| Compound | Space group | System | Theory | Remark | Result | measured |
|---|---|---|---|---|---|---|
| MoSnTe4 | Cmc2_1 | using the ZrSnTe4 cell parameters | DFT-HSE06 | - | magnetic moment per atom 0.30 Bohr magnetons per atom | - |
| C12H8Br2CuN4 | P-1 | - | PET-OMat-S (machine-learned potential) | doubtful: it includes the strain energy of another functional's geometry | ΔE_f -0.01 eV atom⁻¹ | - |
| Ne | P6_3/mmc | - | LDA (VWN) | - | calculated lowest direct bandgap 11.76 eV | Ne (solid, Fm-3m): band gap 21.42 eV (exciton absorption spectrum) |
| SrO2 | Pnma | - | DFT-PBEsol | - | longest O–neighbour distance in the first coordination sphere 1.495 Å | - |
| In2Ga2AsSb3 | P4mm | - | MS-B86bl | - | ΔE_f 0.07 eV atom⁻¹ | - |
| FeMn4In5 | P4/mmm | - | SevenNet-l3i5 (machine-learned potential) | doubtful: it relaxed to a cell whose proportions differ from the given one's by over 8% | frequency of the lowest Γ-point optical mode (negative values denote imaginary frequencies) 38.73 cm⁻¹ | - |
| CuGe2As3 | Cc | P = 1.5 GPa | DFT-r2SCAN | - | lattice parameter a 6.801 Å; cell length b 11.81 Å; c-axis lattice parameter 6.818 Å; calculated density 5.569 g/cc; mean nearest-neighbour (NN) spacing 2.357 Å; minimum distance from Cu to its nearest neighbors 2.325 Å | - |
| 15R-SiC | R3m | +1.6% uniaxial strain along [1-100], other dimensions held | mBJ | - | directionally averaged hole effective mass (harmonic mean) 0.591 m₀ | unstrained SiC (alpha, wurtzite, P63mc): hole mass 1 m_e (300 K) |
| PtNi2CuGa4 | P4mm | - | DFT-PBEsol | - | incompressibility 158 GPa | - |
| Nb2TaSiGe5 | C2 | (001) plane strained biaxially by -1.2% | DFT-r2SCAN | - | strain energy per atom 5.283 meV per atom; average in-plane stress (σ_xx + σ_yy)/2 (tensile > 0) -4.583 GPa | - |
| C8H7BrO2 | P-1 | P = 2 GPa | rVV10 | doubtful: the cell isn't fully relaxed | frequency of the lowest Γ-point optical mode (negative values denote imaginary frequencies) 52.97 cm⁻¹ | - |
| C18H12Br4 | P-1 | (001) plane strained biaxially by +1.2% | DFT (LDA) | - | calculated lowest direct bandgap 1.557 eV | - |